Simulation summary

crystal  space group  case  functional  remark  result
tetragonal Sc₃Cu₂Hg  P4/mmm, No. 123  -  DFT (r2SCAN)  -  V/N 18 A^3/atom
tetragonal Ca₃Ag₂In  P4/mmm, No. 123  -  DFT (r2SCAN)  -  computed band gap 0.0 eV
IrInS4  P2/m  on the lattice of IrAuS4  hybrid DFT (HSE06)  -  computed band gap 1.0 eV
CrAg3Te4  Imm2  -  DFT-PBEsol  -  V/N 27 A^3/atom
tetragonal Ba₂CoNaN  P4/mmm, No. 123  -  hybrid DFT (HSE06)  -  softest optical mode frequency at q = 0 (negative if unstable) 26.61 cm^-1
tetragonal tantalum disulfide  P4₂/mnm, No. 136  -  DFT (r2SCAN)  -  mean density of states in a window of roughly ±0.2 eV centred on EF 0.447 states/eV per atom
trigonal W₄Nb₅  P-3m1, No. 164  -  PET-MAD-S 1.6 (machine-learned potential)  -  B0 158 GPa
cubic Cr₃Al  Pm-3n, No. 223  -  DFT (r2SCAN)  -  lattice parameter a 4.551 Å; density 6.445 g/cc; mean NN distance 2.343 Å
trigonal Ir₃Si₂  P-3m1, No. 164  (0001)-plane biaxial strain: -2%  HSE12s  -  computed band gap 0.0 eV
tetragonal Mg₂CdZn₂S₅  I-4m2, No. 119  -  SevenNet-0 (machine-learned potential)  -  softest optical mode frequency at q = 0 (negative if unstable) 50.61 cm^-1
CFN  Pmmn  at 1.5 GPa  HSE06+D3  -  V/N 15 A^3/atom
CoCu  P-3m1  -  DFT (r2SCAN)  -  net spin moment 0.9 μB per atom
tetragonal Mg₂SnSiAs₄  I-42m, No. 121  -  TASK  -  computed direct band gap 0.922 eV
rhombohedral SnAt₂  R-3m, No. 166  using the PbAt₂ cell parameters  r²SCAN+rVV10+SOC  -  mh* (harmonic average over directions) 0.268 m_e
Bi4Sb2Se9  Cm  -  HSE06+D3(BJ)  -  computed band gap 0.6 eV
monoclinic Ga₅AlN₂Sb₄  C2, No. 5  -  DFT (LDA)  doubtful: it includes the strain energy of another functional's geometry  ΔHf -0.2 eV/atom
hexagonal WNi₇  P-6m2, No. 187  -  DFT (r2SCAN)  -  V/N 11 A^3/atom
monoclinic MnBi₂S₄  C2/m, No. 12  FM ordering  GW (G0W0@r²SCAN)  -  computed band gap 1.6 eV
rhombohedral Cs₄CdSc₂Cl₁₂  R-3m, No. 166  -  hybrid DFT (HSE06)  doubtful  me* 2.05 m_e
tetragonal CaMnSb₂  P4/nmm, No. 129  (001)-plane biaxial strain: +3%  DFT-PBEsol  -  V/N 25 A^3/atom
trigonal BaCaAg₂As₂  P-3m1, No. 164  uniaxial strain ε = +0.75% along [11-20]  DFT-PBEsol  -  V/N 24 A^3/atom
rhombohedral zinc silicon nitride  R3m, No. 160  -  PET-MAD-S 1.6 (machine-learned potential)  -  G_VRH 99.13 GPa; isotropic Young's modulus in the Voigt–Reuss–Hill (VRH) scheme 252.6 GPa; C11 349.4 GPa; C12 114.2 GPa; C13 95.08 GPa; C33 368.9 GPa
RuZrNbN2  R3m  -3% uniaxial strain along [0001], other dimensions held  DFT (r2SCAN)  -  computed band gap 0.0 eV
orthorhombic HfVNi₄  Pmmn, No. 59  using the VMoNi₄ cell parameters  HISS  -  computed band gap 0.0 eV